Calculated properties

compound  space group  functional  remark  result
ScZr3Mn8  Cm  DFT-r2SCAN  -  calculated band gap E_g 0.00 eV
Y₂RhSe  Cmcm  DFT-r2SCAN  -  spectral position of the reflectivity minimum 400 nm; minimum reflectance of the dip 33 %
Mg₂FeO₄  Cmmm  DFT-HSE06  -  calculated smallest direct band-gap energy E_g,dir 3.19 eV
Bi2(SO4)(TeO3)2  C2/c  DFT-r2SCAN  -  elastic modulus c46 -10.8 GPa
HoZnAsO  P4/nmm  DFT-HSE06  4f levels left out  calculated smallest direct band-gap energy E_g,dir 1.76 eV
RbSmSe₂  R3̄m  r²SCAN+rVV10 shifted to the HSE06 gap  -  refractive index n (λ → ∞) 2.27; high-frequency dielectric constant ε_∞ 5.15; refractive index n (λ = 589 nm) 2.42; birefringence in the long-wavelength limit 0.116; birefringence at 589 nm 0.161; Abbe number 11
La₂Cu₃Al₅  Ibam  DFT-r2SCAN  -  Im ε_inter at ħω = 0.5 eV 59; Im ε_inter at ħω = 0.75 eV 32; Im ε_inter at ħω = 1 eV 24; Im ε_inter at ħω = 1.25 eV 19; Im ε_inter at ħω = 1.5 eV 15; Im ε_inter at ħω = 2 eV 18
K₂FePu₃O₁₂  C2/m  r²SCAN+U  -  local magnetic moment on Fe 3.91 μ_B
ordered Ta₂W₀.₅Mo₀.₅  P4/mmm  DFT-r2SCAN  -  Im ε_inter at ħω = 0.5 eV 56; Im ε_inter at ħω = 0.75 eV 27; Im ε_inter at ħω = 1 eV 26; Im ε_inter at ħω = 1.25 eV 29; Im ε_inter at ħω = 1.5 eV 20; Im ε_inter at ħω = 2 eV 20
SrAgIO6  P312  DFT-r2SCAN  -  volume per atom 14.8 Å³/atom
V₄Cr₃Ni  Pmmm  DFT-r2SCAN  -  N(E_F) 0.67 per eV per atom
Fe17InO24  Imm2  DFT-HSE06  -  calculated band gap E_g 0.92 eV
ZrNi₆In  P4/mmm  DFT-r2SCAN  -  magnetisation μ_0M 0.052 T; spin polarization at E_F -72 %
EuLuCuS₃  Cmcm  DFT-r2SCAN  -  a-axis electron effective mass 0.47 m_e; effective electron mass in the c direction 1.3 m_e; electron effective mass m_e* along the b direction 1.4 m_e
Pd₇SnGe₂  I4/mmm  DFT-r2SCAN  -  plasma energy ħω_p 5.24 eV; rms band velocity at the Fermi level 7.72 ×10⁵ m/s; interconnect figure of merit ρλ 14.2 ×10⁻¹⁶ Ω m²; smallest principal plasma frequency 5.07 eV; largest intraband plasma frequency 5.56 eV; product of resistivity and electron mean free path along the most favourable axis 12.2 ×10⁻¹⁶ Ω m²
La₂ZnSb  Amm2  r²SCAN+rVV10  -  N(E_F) 0.75 per eV per atom
ScCu₃Zn₂  P6₃/mmc  DFT-r2SCAN  -  CIELAB lightness 81; a* value 2; yellowness (b*) 16; CIELAB chroma 16
FrYS₂  R3̄m  r²SCAN+rVV10  -  conduction-band effective mass 0.47 m_e
ordered OsAs₁.₅P₀.₅  Pm  DFT-r2SCAN  -  ΔE(VB1–VB2) 0.18 eV
PdPtCuGa  Pmmm  DFT-r2SCAN  -  plasma energy ħω_p 4.48 eV; rms band velocity at the Fermi level 8.05 ×10⁵ m/s; interconnect figure of merit ρλ 20.3 ×10⁻¹⁶ Ω m²; smallest principal plasma frequency 3.62 eV; largest intraband plasma frequency 5.58 eV; product of resistivity and electron mean free path along the most favourable axis 13.8 ×10⁻¹⁶ Ω m²
WMn2Pt9  P4/mmm  DFT-r2SCAN  -  tungsten 5d density of states at the Fermi energy per eV per tungsten atom 0.63; manganese 3d density of states at the Fermi energy per eV per manganese atom 0.090; platinum 5d density of states at the Fermi energy per eV per platinum atom 0.57
Ag₃Hf₃S₈  R3̄m  DFT-r2SCAN  -  maximum ρλ over the transport axes 53.3 ×10⁻¹⁶ Ω m²
In8Bi3  C2/m  r²SCAN+rVV10  -  B_0 42 GPa
C₁₅H₁₄N₂  Fdd2  r²SCAN with spin–orbit coupling  -  r2SCAN band gap with spin-orbit coupling 2.24 eV
BaLaPt₁₀  Pmmm  DFT-r2SCAN  -  average QTAIM atomic volume of Ba 22.3 Å3; average QTAIM atomic volume of La 20.0 Å3; average QTAIM atomic volume of Pt 18.6 Å3
Pt₃Si  P2₁/m  DFT-r2SCAN  -  CIELAB lightness 79; a* value 1; yellowness (b*) 6; CIELAB chroma 6
C₁₂H₁₂CuN₂O₆S  C2/c  r²SCAN+rVV10  -  N_v at 300 K 9.7e+20 cm⁻³; valence-band separation E_v1 − E_v2 within the VBM spin channel 0.00 eV; absolute VBM↑–VBM↓ separation 0.08 eV
Li₃Ag₃CuF₈  C2/m  r²SCAN shifted to the HSE06 gap  -  refractive index at 589 nm nearly normal to the ab plane 1.63; refractive index at 589 nm for light polarized at 8° to a 1.65; n(589 nm, E nearly ⊥ ac) 1.65
BaAuGa₃  I4mm  DFT-r2SCAN  -  elastic modulus c11 100 GPa; elastic modulus c12 33.3 GPa; elastic modulus c13 49.9 GPa; elastic modulus c33 95.4 GPa; elastic modulus c44 39.8 GPa; elastic modulus c66 29.3 GPa
Sr₂Pd₄Si₃  Cmce  DFT-r2SCAN  -  plasma energy ħω_p 3.38 eV; rms band velocity at the Fermi level 4.09 ×10⁵ m/s; interconnect figure of merit ρλ 19.8 ×10⁻¹⁶ Ω m²; smallest principal plasma frequency 3.26 eV; largest intraband plasma frequency 3.54 eV; product of resistivity and electron mean free path along the most favourable axis 18.3 ×10⁻¹⁶ Ω m²
Na₂Mg₂O₃  P2₁/c  DFT-r2SCAN  -  ΔE(VB1–VB2) 0.00 eV
ordered ZrPdCuIn₀.₅Ga₀.₅  P4̄m2  DFT-r2SCAN  -  real part of the relative permittivity at 633 nm 0.00; imaginary part of the dielectric function at 633 nm 15